Computed values

1. MgSiAsP (Cc): r²SCAN (remark: signs depend on the cell's orientation) piezoelectric strain constant d31 -3.1 pC/N, piezoelectric strain constant d32 3.2 pC/N, piezoelectric strain constant d33 -0.1 pC/N, piezoelectric strain constant d35 0.6 pC/N
2. CaY3Ti4O12 (P1): r²SCAN+U and HSE06 (remark: signs depend on the cell's orientation) piezoelectric strain constant d21 -0.6 pC/N, piezoelectric strain constant d22 0.9 pC/N, piezoelectric strain constant d23 -0.8 pC/N, piezoelectric strain constant d24 -0.5 pC/N, piezoelectric strain constant d25 0.5 pC/N, piezoelectric strain constant d26 -2.4 pC/N
3. InPSe2S2 (C2): r²SCAN+rVV10 and r²SCAN (remark: signs depend on the cell's orientation) piezoelectric strain constant d34 -4.0 pC/N, piezoelectric strain constant d36 -1.5 pC/N
4. BaGaAsO (P63mc): r²SCAN (remark: signs depend on the cell's orientation) piezoelectric strain constant d15 10.7 pC/N, piezoelectric strain constant d31 0.3 pC/N, piezoelectric strain constant d33 2.8 pC/N
5. zinc-blende AlAs (F-43m): r²SCAN (remark: signs depend on the cell's orientation) piezoelectric strain constant d14 -1.2 pC/N
6. BaTi2O5 (C2): r²SCAN (remark: signs depend on the cell's orientation) piezoelectric strain constant d34 -5.8 pC/N, piezoelectric strain constant d36 0.1 pC/N
7. ZrSe2 (P63mc): r²SCAN+rVV10 and r²SCAN (remark: signs depend on the cell's orientation) piezoelectric strain constant d15 -10.1 pC/N, piezoelectric strain constant d31 0.2 pC/N, piezoelectric strain constant d33 1.7 pC/N
8. wurtzite MgS (P63mc): r²SCAN (remark: signs depend on the cell's orientation) piezoelectric strain constant d15 -9.5 pC/N, piezoelectric strain constant d31 -5.7 pC/N, piezoelectric strain constant d33 12.6 pC/N
9. TlV3O6(SeO3)2 (P63): r²SCAN (remark: signs depend on the cell's orientation) piezoelectric strain constant d14 4.9 pC/N, piezoelectric strain constant d15 -3.0 pC/N, piezoelectric strain constant d31 -0.6 pC/N, piezoelectric strain constant d33 -6.7 pC/N
10. Ag2SiTe2Se (Cmc21): r²SCAN+rVV10 and r²SCAN (remark: signs depend on the cell's orientation) piezoelectric strain constant d15 -9.0 pC/N, piezoelectric strain constant d24 -5.5 pC/N, piezoelectric strain constant d31 2.7 pC/N, piezoelectric strain constant d32 -2.6 pC/N, piezoelectric strain constant d33 -2.5 pC/N
11. Ca4Al2Si2O11 (C2): r²SCAN (remark: signs depend on the cell's orientation) piezoelectric strain constant d14 2.0 pC/N, piezoelectric strain constant d16 4.5 pC/N, piezoelectric strain constant d21 1.5 pC/N, piezoelectric strain constant d22 -0.6 pC/N, piezoelectric strain constant d23 -0.7 pC/N, piezoelectric strain constant d25 -0.7 pC/N
12. GaAl3N4 (Pm): r²SCAN (remark: signs depend on the cell's orientation) piezoelectric strain constant d11 4.0 pC/N, piezoelectric strain constant d12 -1.8 pC/N, piezoelectric strain constant d13 -1.8 pC/N, piezoelectric strain constant d15 0.0 pC/N, piezoelectric strain constant d24 -0.1 pC/N, piezoelectric strain constant d26 -2.8 pC/N
13. La2CuAlS5 (Cmc21): r²SCAN (remark: signs depend on the cell's orientation) piezoelectric strain constant d15 0.3 pC/N, piezoelectric strain constant d24 10.1 pC/N, piezoelectric strain constant d31 -5.8 pC/N, piezoelectric strain constant d32 -3.7 pC/N, piezoelectric strain constant d33 9.6 pC/N
14. KCaP3O9 (P-6c2): r²SCAN (remark: signs depend on the cell's orientation) piezoelectric strain constant d22 1.7 pC/N
15. AuGaCr4S8 (F-43m): r²SCAN and PBEsol+U (remark: signs depend on the cell's orientation) piezoelectric strain constant d14 -2.7 pC/N
16. K3Ta3O6(BO3)2 (P-62m): r²SCAN (remark: signs depend on the cell's orientation) piezoelectric strain constant d11 -1.7 pC/N